DFT results

| compound | system | functional | remark | B Bader charge [e] | rough estimate of the partial volume of boron [Å3] | largest shift in a host atom's position (one tantalum atom) [Å] |
|---|---|---|---|---|---|---|
| one boron atom introduced into the amorphous Ta4N5 structure | in one cell, at the most stable site, with nearby atoms N 1.44, N 1.44, N 1.47, Ta 2.55, Ta 2.56, Ta 2.77, Ta 2.85, Ta 3.01 Å away | r2SCAN meta-GGA | a most stable site has a host atom moved to another place, and a lower one may have been missed; a learned potential made the glass | 2.20 | 1.1 | 1.99 |